Simulation summary

Within r²SCAN+rVV10, CuMgInTe3 in Cm is found to have a gap slope with pressure of 82.7 meV/GPa, a theoretical gap slope with log volume of -3.84 eV, a theoretical least direct gap slope with log volume of -3.84 eV and a hydrostatic bulk modulus of 46.4 GPa.

MgGa₂O₄ in R3m was studied in r2SCAN, where its gap slope with pressure equals 42.1 meV/GPa, its theoretical gap slope with log volume equals -7.88 eV, its theoretical least direct gap slope with log volume equals -7.88 eV and its hydrostatic bulk modulus equals 187 GPa. Experimentally, MgGa2O4 (spinel, Fd-3m) has a bulk modulus of 192 GPa (single crystal, 298 K, calculated from measured stiffnesses).

Within r2SCAN, La2MnN3 in Immm is found to have a gap slope with pressure of -12.1 meV/GPa, a theoretical gap slope with log volume of 1.77 eV, a theoretical least direct gap slope with log volume of 1.93 eV, a log moment slope with log volume of 0.45 and a hydrostatic bulk modulus of 147 GPa.

KNd(SO₄)₂ in P2₁/c was studied in r2SCAN (remark: 4f levels left out), where its gap slope with pressure equals 33.8 meV/GPa, its theoretical gap slope with log volume equals -1.42 eV, its theoretical least direct gap slope with log volume equals -1.52 eV and its hydrostatic bulk modulus equals 42.1 GPa.

ordered MoSe₁.₅S₀.₅ in P6̄m2 was studied in r²SCAN+rVV10, where its gap slope with pressure equals -16.3 meV/GPa, its theoretical gap slope with log volume equals 0.64 eV, its theoretical least direct gap slope with log volume equals -1.25 eV and its hydrostatic bulk modulus equals 39.3 GPa.

C₁₆H₂₄Mn₂N₂O₁₀ in P1̄ was studied in r²SCAN+rVV10, where its gap slope with pressure equals -52.8 meV/GPa, its theoretical gap slope with log volume equals 1.14 eV, its theoretical least direct gap slope with log volume equals 1.06 eV, its log moment slope with log volume equals 0.06 and its hydrostatic bulk modulus equals 21.6 GPa.

Within r²SCAN+U, Ni₉O₁₀ in P1̄ is found to have a gap slope with pressure of -1.3 meV/GPa, a theoretical gap slope with log volume of 0.24 eV, a theoretical least direct gap slope with log volume of 0.14 eV, a log moment slope with log volume of 0.30 and a hydrostatic bulk modulus of 188 GPa.

La₂Fe₂S₅ in Cmc2₁ was studied in r2SCAN, where its gap slope with pressure equals -0.9 meV/GPa, its theoretical gap slope with log volume equals 0.07 eV, its theoretical least direct gap slope with log volume equals 0.06 eV, its log moment slope with log volume equals 0.09 and its hydrostatic bulk modulus equals 77.7 GPa.

Li₃ScRh₂O₆ in C2/m was studied in r2SCAN, where its gap slope with pressure equals 18.3 meV/GPa, its theoretical gap slope with log volume equals -2.24 eV, its theoretical least direct gap slope with log volume equals -1.79 eV and its hydrostatic bulk modulus equals 122 GPa.

Within r2SCAN, CuHfF₆ in Fm3̄m is found to have a gap slope with pressure of -18.1 meV/GPa, a theoretical gap slope with log volume of 1.60 eV, a theoretical least direct gap slope with log volume of 1.35 eV, a log moment slope with log volume of -0.02 and a hydrostatic bulk modulus of 88.3 GPa.

Within r2SCAN, SrP₇ in P2₁/c is found to have a gap slope with pressure of -31.3 meV/GPa, a theoretical gap slope with log volume of 1.25 eV, a theoretical least direct gap slope with log volume of 1.14 eV and a hydrostatic bulk modulus of 40.1 GPa.

ZnCoFe4O8 in R3m was studied in r²SCAN+U, where its gap slope with pressure equals -16.9 meV/GPa, its theoretical gap slope with log volume equals 3.14 eV, its theoretical least direct gap slope with log volume equals 1.32 eV, its log moment slope with log volume equals 0.14 and its hydrostatic bulk modulus equals 186 GPa.